According to revPBE, a free-standing 2D crystal of TaSTe (R3m) (1L nanosheet) (remark: doubtful) has a WF of 4.68 eV.

According to PET-MAD-S 1.6 (machine-learned potential), Al2GaIn2P5 (R3m) has a C44 of 34.45 GPa.

According to GGA-PBEsol, the (010) surface of SnSiO4 (Cmmm) (12.9 Å film) has an average nearest-neighbor distance ⟨dNN⟩ of 1.848 Å, a film thickness (nucleus to nucleus) of 12.12 Å and a minimum atomic pair distance r_min of 1.747 Å.

According to MACE-MPA-0 (machine-learned potential), a neutral vacant tungsten site (Va_{W}) (site 2 of 7) in W7TaN8 (Pm) (32-atom cell, chemical potentials of the pure elements) has a formation energy E_f of -0.41 eV.

According to GGA-PBEsol, germanium at the arsenic position (Ge_{As}) in Hf3As2S3 (P-62m) (1 out of 6) (remark: doubtful: it includes the strain energy of another functional's geometry) has a substitution energy E_sub of 1.02 eV.

At the r²SCAN level, TiHf3C4 (Pm-3m) shows a cell parameter a of 4.572 Å.

According to LDA, a (100)-oriented surface of Li3PS2Se2 (P-421m) (12.3 Å thin film) has an E_vac − E_VBM of 5.90 eV.

At the GGA-PBE level, the (11-20) surface of SnPbGe2 (P3m1) (4.5 Å film) shows an average nearest-neighbor distance ⟨dNN⟩ of 2.683 Å, a film thickness (nucleus to nucleus) of 2.957 Å and a minimum atomic pair distance r_min of 2.662 Å.

At the HSE06@PBE level, the (010) surface of MgPbS2 (Pmmn) (17.1 Å film) shows a conduction band minimum below the vacuum level of 2.89 eV.

At the r2SCAN+D4 level, a free-standing 2D crystal of Bi4S3Te3 (C2/m) (1L nanosheet) shows an E_vac − E_VBM of 5.94 eV.

According to GGA-PBE, a free-standing 2D crystal of BAs (P-6m2) (1L nanosheet) has an E_vac − E_VBM of 4.91 eV.

At the GGA-PBEsol level, a (11-20) slab of Bi (~9 Å thick, outermost Bi replaced by Ge) shows a WF of 4.38 eV.